First-principles data

alpha-BaTi(PO$_4$)$_2$ | hybrid DFT (HSE06) | calculated band gap: 4.5 eV [measured: BaTi(PO4)2 (phase not stated): band gap 3.8 eV (298 K)]
Li$_2$CaO$_2$ (space group P$\bar{3}$m1, #164) | DD-r2SCANH | calculated band gap: 8.2 eV
ordered In$_{0.9375}$Ga$_{0.0625}$S (1 0 $\bar{1}$) (space group Pm, #6) | r2SCAN+rVV10 | surface energy γ: 0.7 J m-2
Mg2Cr8Ir4Pd9Ag (space group P4/mmm), (001) surface | RPBE | E$_{ad}$ of O using RPBE: 0.37 eV | CO adsorption energy (RPBE): -1.04 eV | RPBE-calculated ΔE$_{ads}$(O) − ΔE$_{ads}$(CO): 1.41 eV
V$_6$ReFe (space group I4/mmm, #139) | DFT (r2SCAN) | rigidity modulus: 92 GPa | tensile modulus: 238 GPa
Nb$_2$RuIrAu$_2$ (space group P2/m, #10) | DFT-PBEsol | rigidity modulus: 59 GPa | tensile modulus: 162 GPa
Cu$_3$Cr$_2$IrO$_6$ (space group C2/m, #12) | DFT (r2SCAN) | D$_{calc}$: 7.18 g/cm³ | energy relative to competing phases: 61 meV atom⁻¹ | atomisation energy per atom: 4.93 eV per atom
Ta$_6$Ir$_2$Pt$_5$Sn$_7$ (space group C2, #5), He at an interstitial site | DFT (r2SCAN) (remark: in a cell of 20 atoms) | He–host binding energy for a single guest atom: -0.62 eV | volume occupied by a single inserted He atom: 2.0 Å3
chalcopyrite AgAlS$_2$ (space group I$\bar{4}$2d, #122), neutral Ag vacancy, Ag-rich regime | r2SCAN+rVV10 | formation energy: 1.3 eV
CuMg$_4$O$_5$ (space group P2$_1$/m, #11) | r2SCAN+U (on a learned potential's structures, which DFT didn't relax again where its forces were small, with any size correction from that potential's own relaxations) | O vacancy migration barrier along the lowest-energy path: 1.47 eV
Al2GeTe2 (space group P-3m1) | r2SCAN+rVV10 | heat of formation: -0.4 eV per atom
MgBeTe$_2$ (space group I$\bar{4}$2d, #122) | HSE06+D3 | calculated band gap: 2.7 eV
Y$_2$NF$_3$ (space group I$\bar{4}$2d, #122) | r2SCAN+rVV10 | heat of formation: -3.6 eV per atom
TaRe$_{24}$Al$_4$ (3 1 0) (space group I$\bar{4}$3m, #217) | DFT (r2SCAN) | work function φ: 4.7 eV
CaHg$_3$Cd$_3$O$_6$(OH)Cl (0 0 1) (space group C2/m, #12), against: GaN | HSE06, as a correction to r2SCAN+rVV10 | ionisation potential at the HSE06 level: 9.08 eV | EA (HSE06): 7.38 eV
D019 Fe3Ge (space group P63/mmc), (21-30) surface | DFT (r2SCAN) | work function φ: 4.3 eV
Hf14Ru20Ga11 (space group I4/m) | DFT (r2SCAN) | heat of formation: -0.7 eV per atom
Li$_2$MgB$_4$C$_4$ (1 0 0) (space group P2/c, #13), atoms: as cut | r2SCAN+rVV10 | semi-local DFT ionization potential (IP): 2.88 eV | semi-local DFT electron affinity (EA): 1.60 eV
CaSmAlSiO$_6$ (space group R3, #146) | DFT (r2SCAN) | heat of formation: -3.4 eV per atom
Sr26HgO27 (space group Fm-3m), no spin | DFT (r2SCAN) | heat of formation: -2.9 eV per atom
KZnGaP2 (space group I-4m2) | DFT (r2SCAN) | magnetic moment per atom: 0.0 μB/atom
CsLa$_3$Ir$_3$Si$_{10}$ (space group Cmcm, #63) | DFT (r2SCAN) | average volume per atom: 20 Å3/atom
W$_{17}$InAs$_2$ (space group I4mm, #107) | DFT (r2SCAN) | degree of elongation of the equilibrium particle shape: 1 | flatness of the equilibrium crystal habit: 11.93 | proportion of the equilibrium particle surface occupied by the dominant facet type: 86 % | Wulff-averaged surface energy: 0.56 J m-2 | Wulff shape sphericity Ψ: 0.40
Cs2GeCl4 (space group Pnma) | r2SCAN+rVV10 | calculated band gap: 4.0 eV
Zn3Be8InTe12 (space group P1) | hybrid DFT (HSE06) | calculated fundamental gap including spin–orbit effects: 0.92 eV | D$_{calc}$: 5.31 g/cm³ | energy relative to competing phases: 69 meV atom⁻¹
Fe$_3$NiAl$_4$ (1 1 2) (space group P4/mmm, #123) | DFT (r2SCAN) | work function φ: 4.7 eV
Rh$_5$CuIn$_6$ (01$\bar{1}$3) (space group P$\bar{3}$m1, #164) | r2SCAN+rVV10 | work function φ: 4.6 eV
(C$_3$AsN$_3$F$_8$)$_3$(C$_3$AsN$_3$IF$_7$) (space group P1, #1), (0 0 1) slab | r2SCAN+rVV10 | surface energy γ: 0.1 J m-2
ordered Zr$_2$BeGe$_3$Te$_{0.5}$S$_{0.5}$ (space group P4mm, #99) | DFT (r2SCAN) | magnetic moment per atom: 0.0 μB/atom
B2Co2RuSm (space group Cmmm) | DFT (r2SCAN) (remark: 4f moments left out) | E(lowest non-FM order) − E(FM): -24 meV per magnetic atom
Hf3Zr5N2 (space group Ibam), (310) surface | DFT (r2SCAN) | surface energy γ: 1.8 J m-2
ZnPtO2 (space group P42/mmc) | DFT (r2SCAN) | heat of formation: -1.0 eV per atom